Simulation summary

Compound; Space group; System; measured; Method; Remark; Result
ordered NaCl0.75Br0.25; Pm-3m, No. 221; -; -; GGA-PBEsol; -; "one-third of the trace of the high-frequency dielectric tensor 2.656; orientationally averaged refractive index in the long-wavelength limit 1.630; birefringence n∥ − n⊥ relative to the optic axis 0.000"
GaAlS3; Cc, No. 9; -; -; r2SCAN+D3(BJ); -; "one-third of the trace of the high-frequency dielectric tensor 4.947; orientationally averaged refractive index in the long-wavelength limit 2.224"
ordered HfSn0.5Ge0.5O4; I-4m2, No. 119; -; -; GGA-PBEsol; -; "one-third of the trace of the high-frequency dielectric tensor 4.609; orientationally averaged refractive index in the long-wavelength limit 2.147; birefringence n∥ − n⊥ relative to the optic axis 0.172"
Na3AlAsP; C2/m, No. 12; -; -; GGA-PBEsol; doubtful; "one-third of the trace of the high-frequency dielectric tensor 7.189; orientationally averaged refractive index in the long-wavelength limit 2.681"
CdS; P42/mnm; -1.2% uniaxial strain along [110]; unstrained CdS (P63mc): electronic permittivity 5.32, refractive index 2.34 (single crystal, typical approximate value); GGA-PBEsol; doubtful; "one-third of the trace of the high-frequency dielectric tensor 5.941; orientationally averaged refractive index in the long-wavelength limit 2.437"
Sr2ZnTe2F2; P-4m2; +2.4% biaxial strain in the (100) plane; -; r2SCAN+D3(BJ); -; "one-third of the trace of the high-frequency dielectric tensor 5.128; orientationally averaged refractive index in the long-wavelength limit 2.264"
CsBeBr3; C2/m; -; -; r²SCAN; -; "one-third of the trace of the high-frequency dielectric tensor 2.769; orientationally averaged refractive index in the long-wavelength limit 1.664"
ordered NaTlSe2.5S0.5; Cm, No. 8; -; -; r²SCAN; doubtful: it relaxed to a cell whose proportions differ from the given one's by over 8%; "one-third of the trace of the high-frequency dielectric tensor 7.887; orientationally averaged refractive index in the long-wavelength limit 2.808"